Calculated properties

Y2ScAuC (P4/mmm)
functional: r²SCAN
shear modulus G: 52.4 GPa
modulus of elasticity in tension: 132 GPa
Poisson's ratio: 0.26
crystallographic density D_x: 6.81 g/cm³
bulk modulus: 92.7 GPa
elastic anisotropy index Aᵁ: 0.15

TiTaC (C2/m)
functional: r²SCAN
shear modulus G: 123 GPa
modulus of elasticity in tension: 308 GPa
Poisson's ratio: 0.25
crystallographic density D_x: 9.95 g/cm³
bulk modulus: 208 GPa
elastic anisotropy index Aᵁ: 2.0

VTaTiO6 (P4_2nm)
functional: r2SCAN+U
shear modulus G: 93.4 GPa
modulus of elasticity in tension: 247 GPa
Poisson's ratio: 0.32
crystallographic density D_x: 6.38 g/cm³
bulk modulus: 231 GPa
elastic anisotropy index Aᵁ: 1.5

SrSbO2F (P2_1/m)
functional: r²SCAN
shear modulus G: 17.4 GPa
modulus of elasticity in tension: 45.1 GPa
Poisson's ratio: 0.29
crystallographic density D_x: 4.58 g/cm³
bulk modulus: 30.0 GPa
elastic anisotropy index Aᵁ: 5.6

Ni6RhPd (P4/mmm)
functional: r²SCAN
shear modulus G: 99.7 GPa
modulus of elasticity in tension: 259 GPa
Poisson's ratio: 0.30
crystallographic density D_x: 10 g/cm³
bulk modulus: 213 GPa
elastic anisotropy index Aᵁ: 0.67

Au2NiGeO4 (P2/m)
functional: r2SCAN+U
shear modulus G: 60.0 GPa
modulus of elasticity in tension: 162 GPa
Poisson's ratio: 0.35
crystallographic density D_x: 10.3 g/cm³
bulk modulus: 168 GPa
elastic anisotropy index Aᵁ: 2.5

IrMn4Zr5 (P4/mmm)
functional: r²SCAN
shear modulus G: 48.8 GPa
modulus of elasticity in tension: 125 GPa
Poisson's ratio: 0.28
crystallographic density D_x: 7.73 g/cm³
bulk modulus: 96.6 GPa
elastic anisotropy index Aᵁ: 0.83

AlPd3La4 (Pmm2)
functional: r²SCAN
shear modulus G: 14.9 GPa
modulus of elasticity in tension: 41.3 GPa
Poisson's ratio: 0.38
crystallographic density D_x: 7.04 g/cm³
bulk modulus: 59.1 GPa
elastic anisotropy index Aᵁ: 0.70